{"formula": "RbBF₄", "sg": "I4₁/amd, #141", "xc": "r2SCAN meta-GGA", "electronic dielectric constant": 1.77}
{"formula": "RbTl₂GaF₆", "sg": "Fm3̄m, #225", "xc": "r2SCAN meta-GGA", "electronic dielectric constant": 2.68, "frequency of the lowest Γ-point optical mode [cm-1]": -91, "highest zone-centre vibrational frequency including the LO shift [cm-1]": 555}
{"formula": "rock-salt PbTe", "sg": "Fm-3m", "xc": "DFT (PBEsol)", "electronic dielectric constant": 30.36, "frequency of the lowest Γ-point optical mode [cm-1]": 45, "highest zone-centre vibrational frequency including the LO shift [cm-1]": 112, "mean Born effective charge Z* of lead [e]": 5.89, "maximum refractive index n over all polarization directions": 5.51, "measured": "electronic permittivity = 32.8 (low temperature)"}
{"formula": "InAl(BO₃)₂", "sg": "R3̄, #148", "xc": "HSE06 hybrid DFT", "electronic dielectric constant": 3.19, "frequency of the lowest Γ-point optical mode [cm-1]": 199, "highest zone-centre vibrational frequency including the LO shift [cm-1]": 1443}
{"formula": "La₃AgSiS₇", "sg": "P6₃, #173", "xc": "r2SCAN meta-GGA", "electronic dielectric constant": 6.50, "frequency of the lowest Γ-point optical mode [cm-1]": 35, "highest zone-centre vibrational frequency including the LO shift [cm-1]": 560, "mean wavenumber of the polar vibrational modes [cm-1]": 136}
{"formula": "BaZrN2", "sg": "P4/nmm", "xc": "r2SCAN meta-GGA", "electronic dielectric constant": 6.78, "lowest optical phonon frequency [cm-1]": 78, "highest zone-centre vibrational frequency including the LO shift [cm-1]": 746, "maximum refractive index n over all polarization directions": 2.63, "largest principal component of the Born dynamical charge on zirconium [e]": 4.55}
{"formula": "CsLuMo₂O₈", "sg": "P3̄m1, #164", "xc": "r2SCAN meta-GGA", "electronic dielectric constant": 2.83, "frequency of the lowest Γ-point optical mode [cm-1]": 34, "highest zone-centre vibrational frequency including the LO shift [cm-1]": 975}
{"formula": "K₄Al₃Si₃O₁₂Cl", "sg": "P4̄3n, #218", "xc": "r2SCAN meta-GGA", "electronic dielectric constant": 2.20, "frequency of the lowest Γ-point optical mode [cm-1]": 55, "highest zone-centre vibrational frequency including the LO shift [cm-1]": 1113, "mean wavenumber of the polar vibrational modes [cm-1]": 215}
{"formula": "Ca₃In₂N₄", "sg": "C2/m, #12", "xc": "r2SCAN meta-GGA", "electronic dielectric constant": 6.64, "frequency of the lowest Γ-point optical mode [cm-1]": 92, "highest zone-centre vibrational frequency including the LO shift [cm-1]": 586, "mean wavenumber of the polar vibrational modes [cm-1]": 193}
{"formula": "KGaSe₂", "sg": "I4/mcm, #140", "xc": "r2SCAN meta-GGA", "electronic dielectric constant": 5.19}
{"formula": "MgTa₂O₆", "sg": "P4₂/mnm, #136", "xc": "r2SCAN meta-GGA", "electronic dielectric constant": 4.69, "lowest optical phonon frequency [cm-1]": 25, "highest zone-centre vibrational frequency including the LO shift [cm-1]": 891}
{"formula": "BaAgBr₃", "sg": "Cmcm, #63", "xc": "r2SCAN meta-GGA", "electronic dielectric constant": 3.98}
{"formula": "LiSnBr₃", "sg": "R3c, #161", "xc": "r2SCAN meta-GGA", "electronic dielectric constant": 4.03, "frequency of the lowest Γ-point optical mode [cm-1]": 40, "highest zone-centre vibrational frequency including the LO shift [cm-1]": 256, "mean wavenumber of the polar vibrational modes [cm-1]": 73}
{"formula": "Na₂Li₄Br₃Cl₃", "sg": "Cm, #8", "xc": "r2SCAN meta-GGA", "electronic dielectric constant": 2.41, "frequency of the lowest Γ-point optical mode [cm-1]": 49, "highest zone-centre vibrational frequency including the LO shift [cm-1]": 394, "mean wavenumber of the polar vibrational modes [cm-1]": 172}
{"formula": "K₂SiF₆", "sg": "P3̄m1, #164", "xc": "r2SCAN meta-GGA", "electronic dielectric constant": 1.95, "frequency of the lowest Γ-point optical mode [cm-1]": 90, "highest zone-centre vibrational frequency including the LO shift [cm-1]": 809}
{"formula": "CsRa₂LuS₄", "sg": "Cmmm, #65", "xc": "r2SCAN meta-GGA", "electronic dielectric constant": 4.56}
{"formula": "Rb₂ScReO₆", "sg": "Fm3̄m, #225", "xc": "r2SCAN meta-GGA", "electronic dielectric constant": 5.15, "lowest optical phonon frequency [cm-1]": 134, "highest zone-centre vibrational frequency including the LO shift [cm-1]": 851, "maximum refractive index n over all polarization directions": 2.27, "largest principal component of the Born dynamical charge on scandium [e]": 6.13}
{"formula": "CsAlO₂", "sg": "Fd3̄m, #227", "xc": "r2SCAN meta-GGA", "electronic dielectric constant": 3.07, "frequency of the lowest Γ-point optical mode [cm-1]": 74, "highest zone-centre vibrational frequency including the LO shift [cm-1]": 920}
{"formula": "Bi4Te2O9Br2", "sg": "P4mm", "xc": "r2SCAN meta-GGA", "electronic dielectric constant": 6.04}
{"formula": "LiLaTe2", "sg": "P21/c", "xc": "r2SCAN meta-GGA", "electronic dielectric constant": 7.97}
{"formula": "Ruddlesden-Popper Sr2ZrO4", "sg": "I4/mmm", "xc": "r2SCAN meta-GGA", "electronic dielectric constant": 3.88, "lowest optical phonon frequency [cm-1]": 25, "highest zone-centre vibrational frequency including the LO shift [cm-1]": 740, "maximum refractive index n over all polarization directions": 1.99, "largest principal component of the Born dynamical charge on zirconium [e]": 5.81}
{"formula": "LaBiCu₂S₄", "sg": "Pm, #6", "xc": "r2SCAN meta-GGA", "electronic dielectric constant": 9.63, "lowest optical phonon frequency [cm-1]": 45, "highest zone-centre vibrational frequency including the LO shift [cm-1]": 325, "frequency of Cu vibrating in phase with its periodic images [cm-1]": 106}
{"formula": "YBiAl2O6", "sg": "R3", "xc": "HSE06 hybrid DFT", "electronic dielectric constant": 4.62, "frequency of the lowest Γ-point optical mode [cm-1]": 99, "highest zone-centre vibrational frequency including the LO shift [cm-1]": 764}
{"formula": "Pb₂PoSe", "sg": "R3̄m, #166", "xc": "r2SCAN meta-GGA", "electronic dielectric constant": 24.57}
{"formula": "BaSbF₅", "sg": "Pbcm, #57", "xc": "r2SCAN meta-GGA", "electronic dielectric constant": 2.47, "frequency of the lowest Γ-point optical mode [cm-1]": 39, "highest zone-centre vibrational frequency including the LO shift [cm-1]": 536}
{"formula": "Mo2O6·H2O", "sg": "Cmc21", "xc": "r2SCAN meta-GGA", "electronic dielectric constant": 4.54}
{"formula": "RbBa₂Nb₃O₁₀", "sg": "P4/mmm, #123", "xc": "r2SCAN meta-GGA", "electronic dielectric constant": 4.31, "lowest optical phonon frequency [cm-1]": 38, "highest zone-centre vibrational frequency including the LO shift [cm-1]": 952}
{"formula": "BaI₂", "sg": "Fm3̄m, #225", "xc": "r2SCAN meta-GGA", "electronic dielectric constant": 3.60}
{"formula": "Tl₂CdSiSe₄", "sg": "I4̄2m, #121", "xc": "r2SCAN meta-GGA", "electronic dielectric constant": 7.97}
{"formula": "Ti(SCN)₂Cl₂", "sg": "P2/c, #13", "xc": "r2SCAN meta-GGA", "electronic dielectric constant": 4.27}
{"formula": "K₂(ClF₄)(HF₂)", "sg": "P1̄, #2", "xc": "HSE06 hybrid DFT", "electronic dielectric constant": 1.89, "frequency of the lowest Γ-point optical mode [cm-1]": 47, "highest zone-centre vibrational frequency including the LO shift [cm-1]": 1559}
{"formula": "Zn2GeSiSb4", "sg": "I-4", "xc": "r2SCAN meta-GGA", "electronic dielectric constant": 16.03}